DFT results

At the rVV10 level, Sn4C3Ge (P3m1, no. 156) shows an E_form of 0.8 eV/atom.
According to LDA, TaWCN (P3m1, no. 156) has an E_form of -0.6 eV/atom.
According to PBE, Na4PNCl2 (P3m1, no. 156) has an E_form of -0.9 eV/atom.
According to vdW-DF-cx, GaAlNP (R3m) (remark: doubtful: it includes the strain energy of another functional's geometry) has an E_form of -0.5 eV/atom.
According to PBE, In4PAsSb2 (P3m1, no. 156) has an E_form of -0.1 eV/atom.
According to PBEsol, HfNb2CN2 (P3m1) has an E_form of -1.2 eV/atom.
At the PET-OMAD-S (machine-learned potential) level, Li2NbSbSe6 (R-3, no. 148) shows an E_form of -0.5 eV/atom.
According to MS2, CaPbSn2O6 (P4/mmm) has an E_form of -1.9 eV/atom.
At the r2SCAN level, zinc-blende SiGe shows an E_form of 0.0 eV/atom.
At the MACE-MPA-0 (machine-learned potential) level, PdPt3GeSi (Pmma, no. 51) shows an E_form of -0.4 eV/atom.
At the LDA level, NbMo2ReS8 (Imm2, no. 44) (remark: doubtful: it includes the strain energy of another functional's geometry) shows an E_form of -1.2 eV/atom.
According to PET-OMat-S (machine-learned potential), Fe15Co (Pm-3m) has an E_form of 0.0 eV/atom.
According to r2SCAN, C15 HfNi2 (Fd-3m, no. 227) has an E_form of -0.5 eV/atom.
At the PBE level, GeSiO4 (F-43m, no. 216) (remark: doubtful: it includes the strain energy of another functional's geometry) shows an E_form of -2.1 eV/atom.
At the RPBE level, AlRhCo2 (R-3m) (remark: doubtful: it includes the strain energy of another functional's geometry) shows an E_form of 0.0 eV/atom.
At the SevenNet-l3i5 (machine-learned potential) level, RuCoNi2 (Cc, no. 9) shows an E_form of 0.1 eV/atom.